Simulation summary

Crystal & Symmetry & Case & Method & Result & experimental value \\
\hline
Co$_{2}$KS$_{3}$ & Cmcm, #63 & - & r²SCAN & density 3.16 g/cm³; cohesive energy 3.89 eV/atom; states at Fermi level 0.191 per eV per atom & - \\
silica (SiO$_{2}$) & I$\bar{4}$3m, #217 & - & evGW0 & calculated band gap 9.91 eV & SiO2 (amorphous, fused silica): band gap 9.0 eV (298 K) \\
Ir$_{2}$OsPtSi$_{4}$ & Pm, #6 & non-spin-polarized & r²SCAN & bulk modulus 230 GPa & - \\
As$_{2}$BV$_{6}$ & P$\bar{6}$2m, #189 & - & PBEsol & volume 12.4 Å³/atom & - \\
BBe$_{3}$C & R$\bar{3}$m, #166 & - & r²SCAN+rVV10 & volume 6.8 Å³/atom & - \\
GaLiO$_{3}$Zn & P2$_{1}$/c, #14 & - & r²SCAN & net magnetic moment 0.00 μB/atom & - \\
chalcopyrite copper gallium telluride & - & - & PBE & density 5.71 g/cm³; energy above competing phases -47 meV/atom; cohesive energy 3.03 eV/atom & density 5.99 g/cm³ (chalcopyrite), cohesive energy 3.239 eV per atom (heat of atomization) \\
AuCl$_{6}$Y & C2, #5 & - & r²SCAN+rVV10 & exfoliation energy 11.2 meV/Å² & - \\
Cu$_{2}$IrRhZn$_{4}$ & P4/mmm, #123 & - & r²SCAN & shear modulus 56 GPa; Young's modulus 153 GPa & - \\
AsGd$_{2}$RbS$_{2}$ & P6$_{3}$/mmc, #194 & - & PBE & largest atomic moment 6.89 μB; magnetisation 0.00 T; lead of parallel spins over the best other order -4.2 meV per magnetic atom & - \\
cubic Cl$_{6}$Cs$_{2}$CuSb & - & - & HSE06 & calculated least direct gap 2.83 eV & - \\
C$_{2}$FeSc & P4/nmm, #129 & non-spin-polarized & r²SCAN & formation energy -0.20 eV/atom & - \\
Pt$_{2}$Se$_{3}$Tl & P$\bar{3}$m1, #164 & - & r²SCAN+rVV10 & density 10.00 g/cm³; energy above competing phases -64 meV/atom; cohesive energy 4.28 eV/atom & - \\
NiMo2O6 & P42/mnm & - & r²SCAN & net magnetic moment 0.22 μB/atom & - \\
In$_{2}$Pd$_{3}$ & Pnma, #62 & - & r²SCAN & net magnetic moment 0.00 μB/atom & - \\
Ba$_{3}$O$_{3}$Si & Cmce, #64 & - & r²SCAN & formation energy -2.51 eV/atom & - \\
iron(II) fluoride (FeF$_{2}$) & P$\bar{3}$m1, #164 & - & PBEsol & width W of the frontier d bands 1.55 eV; strongest hopping in the frontier d bands 0.132 eV; spread of the frontier d orbitals' levels 0.80 eV & - \\
Mg$_{3}$N$_{4}$U & I4/mmm, #139 & - & HSE06 & calculated band gap 2.67 eV & - \\
Mn$_{2}$Ni$_{2}$O$_{11}$Sr$_{4}$ & R$\bar{3}$m, #166 & - & r²SCAN & largest atomic moment 1.60 μB; magnetisation 0.00 T; lead of parallel spins over the best other order -105 meV per magnetic atom & - \\
(AsBr3)2(As4O4S2) & C2 & - & r²SCAN+D4 & density 3.34 g/cm³ & - \\
NSeTi$_{2}$ & P6$_{3}$/mmc, #194 & - & PBE & calculated band gap 0.00 eV & - \\
NaO$_{6}$ScTi$_{2}$ & R$\bar{3}$, #148 & - & r²SCAN & formation energy -3.27 eV/atom & - \\
O$_{6}$PaTh$_{2}$ & P$\bar{3}$m1, #164 & temperature: 2400 & PET-OMat, by classical dynamics at 300 K & linear thermal expansion at 300 K in dynamics under a universal potential 11.1 10⁻⁶/K & - \\
CaH$_{5}$RhSr & Imm2, #44 & - & DD-r²SCANH with spin-orbit coupling & calculated band gap 1.60 eV & - \\
AsCsS$_{2}$ & C2/c, #15 & - & r²SCAN & calculated least direct gap 2.22 eV & - \\
AsBeK & P4/nmm, #129 & - & r²SCAN & volume 21.3 Å³/atom & - \\
YMgB8 & Cmmm & - & r²SCAN & formation energy -0.35 eV/atom & - \\
CaMoN$_{2}$ & P6$_{3}$/mmc, #194 & - & r²SCAN & density 6.07 g/cm³; energy above competing phases -103 meV/atom; cohesive energy 5.41 eV/atom & - \\
Cu$_{2}$LiPS$_{4}$ & I$\bar{4}$2m, #121 & - & r²SCAN & volume 17.8 Å³/atom & - \\
calcium monophosphide (CaP) & P$\bar{6}$2m, #189 & - & r²SCAN+rVV10 & density 2.47 g/cm³; energy above competing phases -29 meV/atom; cohesive energy 4.17 eV/atom & - \\
CaIr4Zn2Ge2 & I4/mmm & - & r²SCAN & density 12.57 g/cm³; energy above competing phases 38 meV/atom; cohesive energy 5.06 eV/atom; states at Fermi level 0.34 per eV per atom & - \\
RbCuSb2Se3S & Cmcm & - & r²SCAN+rVV10 & net magnetic moment 0.00 μB/atom & - \\